Compound & Symmetry & Method & Result \\
\hline
monoclinic Ir₃Zn & C2/m & DFT-r2SCAN & plasma frequency 5.45 eV; rms Fermi velocity 4.82 ×10⁵ m/s; resistivity times mean free path 9.02 ×10⁻¹⁶ Ω m²; lowest plasma frequency 3.37 eV; highest plasma frequency 6.93 eV; resistivity times mean free path along best axis 5.70 ×10⁻¹⁶ Ω m² \\
orthorhombic Cu₆Zn₅In & Cmmm & DFT-r2SCAN & states at the Fermi level per eV per atom of its element (Cu 3d) 0.065; states at the Fermi level per eV per atom of its element (Zn 3d) 0.007; states at the Fermi level per eV per atom of its element (In 5s) 0.059; states at the Fermi level per eV per atom of its element (In 5p) 0.39 \\